Formula	Space group	System	Theory	Remark	Mean electron effective mass [m_e]
InB₂N₃	#176	P = 1 GPa	optB88-vdW	-	0.29
γ-N	-	-	rev-vdW-DF2	-	1.34
C₄H₈N₂O₂Se	#2	-	LDA	doubtful	3.46
RhBaSbO₆	#163	-	MS0	doubtful	4.06
Y₂Ge₂O₇	#15	-	PBEsol	-	0.45
InAl2As3	Cm	Cm order	PBEsol	-	0.07
SnLi₂MgSe₄	#82	-	PBEsol+SOC	-	0.27
Xe	Fm-3m	at 8 GPa	TASK	-	0.41